Calculated properties

At the DFT-r2SCAN level, a neutral Al-site vacancy in ordered Ga0.5Al0.5Sb (C2/m) (supercell size: 32 atoms, reference: pure elements) (remark: doubtful) shows a formation energy of 0.16 eV.
At the DFT-r2SCAN level, a neutral Si vacancy in WGeSi (C2/m) (36-atom cell, from the pure elements) shows a formation energy of 2.25 eV.
At the RPBE level, a neutral Au-site vacancy in pyrite-type AuSb2 (24-atom supercell, Au-rich conditions) (remark: doubtful: it includes the strain energy of another functional's geometry) shows a formation energy of 0.75 eV.
According to LAK, a neutral N-site vacancy (site 3 of 8) in ordered Sn0.5Ge0.5Si2N4 (Pm) (supercell size: 28 atoms, reference: pure elements) (remark: doubtful: it includes the strain energy of another functional's geometry) has a formation energy of 3.36 eV.
At the DFT-PBEsol level, a neutral interstitial F atom in α-TeO2 (24-atom supercell, Te-rich conditions) shows a formation energy of -0.17 eV.
According to PET-OMAD-S (machine-learned potential), a neutral C interstitial in ZrTiH2 (Pmmm) (32-atom cell, from the pure elements) has a formation energy of -0.61 eV.
At the DFT-PBEsol level, a neutral Ga vacancy in GaAlInN3 (P3m1) (24-atom cell, from the pure elements) shows a formation energy of 5.20 eV.
At the PET-OMat-S (machine-learned potential) level, a neutral Li-site vacancy in Ag3Li (P63/mmc) (24-atom supercell, Ag-rich conditions) shows a formation energy of 0.76 eV.
At the DFT-PBE level, a neutral Al interstitial in zinc-blende AlP (32-atom supercell, Al-rich conditions) (remark: doubtful: it includes the strain energy of another functional's geometry) shows a formation energy of 3.94 eV.
At the PBEsol+D3 level, a neutral interstitial Cu atom in trigonal Se (supercell size: 27 atoms, reference: pure elements) (remark: doubtful: it includes the strain energy of another functional's geometry) shows a formation energy of 1.25 eV.
At the r²SCAN+SOC level, a neutral Si vacancy (site 3 of 4) in ZrTiSi4 (Amm2) (30-atom cell, from the pure elements) (remark: doubtful: it includes the strain energy of another functional's geometry) shows a formation energy of 1.48 eV.
According to DFT-PBEsol, a neutral interstitial H atom in In3AsSb2 (P-3m1) (supercell size: 24 atoms, reference: pure elements) has a formation energy of 0.48 eV.